Simulation summary

Compound, Method, Remark, Height of the tungsten atom over the uppermost atoms of the pristine surface [Å], off-center displacement of W [Å], Minimum W–Si interatomic distance [Å], Minimum W–Mo interatomic distance [Å], net Bader charge of W [e], Largest atomic displacement in the host lattice [Å]
W in place of one Si atom 0.5 Å below the Si-terminated tetragonal MoSi2(112) surface, rev-vdW-DF2, "metastable, as a structure with a displaced host atom lies lower", -0.59, 0.64, 2.43, 2.55, 0.10, 0.70